Computed values

Calculations on an N dangling bond (backed by two Si) near the interface of SiO2 on Si3N4 (model 2) (in the amorphous Si₃N₄, 0.9 Å away from interface 2) with TASK (remark: one site in one model; shallow levels aren't counted) yield a most stable defect charge state with the Fermi energy at the amorphous Si₃N₄ valence-band edge of 0.00 e and a stable charge state at the CBM of amorphous Si₃N₄ of -1 e.